First-principles data

Within LAK ΔSCF on r2SCAN geometries, an O atom (neighbours Zn at 1.96 Å (which has 4 O), Zn at 1.98 Å (4 O), In at 2.06 Å (5 O), Zn at 2.34 Å (5 O)) in amorphous In-Zn oxide (In:Zn = 1:3) (defect-free, quenched sample 4) (remark: not checked against measurements; a learned potential made the glass) is found to have an O 1s BE shift vs. mean O BE of the defect-free film of -0.03 eV.
Within DFT (PBEsol), a (211) twinning interface in monoclinic HfO₂ (remark: not checked against measurements; may depend on the cell's size) is found to have a GBE (grain boundary energy) of 1.551 J m-2.
Within PBEsol ΔSCF on r2SCAN+rVV10 geometries, an O atom (in C10H9Co2O4; bonded to C, and to Ru of the surface) of reacted dicobalt hexacarbonyl tert-butylacetylene (split into C10H9Co2O4 (on Al and Ru), 2 × CO (on Ru) and H (on Ru)) on bare RuAl(110) (coverage 1.00 per nm²) (remark: not checked against measurements; other products may be lower) is found to have a core-level O 1s binding-energy shift (relative to O bonded to C in gaseous CCTBA, after adding the adsorbate-free surface's work function) of -3.72 eV.
the gas-phase dissociation SiMe2(OSiMe3)2 → CH3Si(O)(CH3)OSi(CH3)3 + SiMe3 (parent molecule: octamethyltrisiloxane) was studied in ωB97M-V//ωB97X-D3(BJ) (remark: not checked against measurements), where its dissociation energy at 0 K equals 5.97 eV.
Within ωB97M-V/SMD//B3LYP-D4 with 12 explicit outer waters, the aqueous equilibrium [Au(S2O3)(H2O)]⁻ + S2O3²⁻ ⇌ [Au(S2O3)2]³⁻ + H2O (ligand, in any protonation state: thiosulfate) (remark: this method missed its lab check; the method's mean absolute error on like measurements is 1.8 log units) is found to have a log10 of the complex formation constant at 25 °C of 10.6 and a ΔrG⦵(25 °C) of -60.7 kJ mol⁻¹.
Within LC-ωPBE-D3(BJ)/SMD//B3LYP-D4, the aqueous cleavage of the Sn-O bond of Sn(OH)3-OZn(OH)(H2O)2 (a cluster model of an oxide of In, Ga, Zn or Sn, such as IGZO or ITO) by water (hydrolyzed in pure water, 3 more waters included explicitly) (remark: this method missed its lab check; includes the metal's uptake of water; the metal may hold too few waters; forms with a further bridge, which can be much lower, were left out) is found to have a ΔGRC relative to isolated reactants (T = 25 °C) of -100.7 kJ mol⁻¹, a transition-state Gibbs energy with respect to the separated reactants (Sn–O scission, 25 °C) of -52.9 kJ mol⁻¹ and a free energy of the product complex with respect to the isolated reactants at 25 °C of -60.8 kJ mol⁻¹.
A C atom (in C5H6F3O2; bonded to 2 C and O) of reacted trifluoroacetylacetone (enol) (turned into C5H6F3O2 (with H from the slab, on Si)) on H–Si(100)(2×1) with one Si–H bond per dimer atom (θ = 0.85 nm⁻²) was studied in r2SCAN ΔSCF on r2SCAN+rVV10 geometries (remark: its lab check passed, but had no case like this; other products may be lower), where its C 1s binding energy (referenced to the vacuum level of the adsorbate-free surface, calibrated to one measured line) equals 291.15 eV.
Nb at the Σ5 (310)[001] symmetric tilt grain boundary in bcc Mo (substituting on the most compressed Mo site, one solute atom per 0.78 nm²) was studied in r2SCAN meta-GGA (remark: this method missed its lab check), where its energy change on moving the solute from a substitutional site in bulk Mo to the segregation site equals 0.05 eV.
Within r2SCAN+rVV10, Si(OEt)4 adsorbed on amorphous Al2O3 with 7.2 OH per nm² (associative (non-dissociative) adsorption at 0.45 nm⁻²) (remark: not checked against measurements; one small patch, and a learned potential made the glass; the surface is metastable, as it has a lower form) is found to have an E_slab+ads − E_slab − E_ads,free of -1.59 eV.
Within r2SCAN-D4//ωB97X-D3(BJ), the gas-phase dissociative electron attachment e⁻ + MoF5(NHMe) → MoF5⁻ + NHMe (remark: not checked against measurements) is found to have a thermochemical threshold at 0 K of -0.49 eV.
Within DFT-LDA, Ge-substituted Hf₀.₅Zr₀.₅O₂ with the tetragonal P42/nmc structure and an Ge cation fraction of 6.25% (lattice-matched to the polar phase's (111) plane under 0% biaxial strain, own minimum-energy orientation, cation disorder from a single Hf₁₅Zr₁₅Ge₂O₆₄ SQS) (remark: not checked against measurements) is found to have a shortest lattice parameter of the pseudocubic cell of 5.000 Å, an intermediate pseudocubic lattice constant of 5.018 Å and a largest pseudocubic lattice parameter of 5.128 Å.
Cobalt in an interstitial position (Coᵢ) in zinc-blende CdS was studied in r2SCAN with HSE06 band edges (remark: a lower state may be missing), where its ZPL (h⁺ capture at q = +1) equals 1.26 eV, its Franck–Condon relaxation energy on hole trapping by the +1 charge state equals 0.90 eV, its average phonon energy ⟨ħω⟩ for hole trapping at a defect of charge +1 equals 15 meV, its Huang–Rhys factor (lower bound) for hole capture in the +1 charge state equals 59.4 and its classical energy barrier for hole capture by multiphonon emission at charge +1 equals 0.04 eV.